First-principles data

Calculations on an O atom (bonded to 1 In and 2 Zn at 1.89 to 2.07 Å) in amorphous In-Zn mixed oxide with a molar In-to-Zn ratio of 1:1 (defect-free, quenched sample 2) with r²SCAN with semicore states (remark: such values missed their lab check; a learned potential made the glass) yield a ¹⁷O quadrupole coupling constant (C_Q) of 4.74 MHz.
With r²SCAN on r²SCAN+rVV10 geometries, we obtain for reacted butanal (inserted into a surface Si-Si bond) on OH- and H-passivated Si(100)-2×1 (one of each per dimer, OH lining one side of the row and H the other) (coverage 0.85 per nm²) (remark: other products may be lower) an adsorption-induced vacuum level shift ΔE_vac (relative to the surface without adsorbate) of -0.19 eV.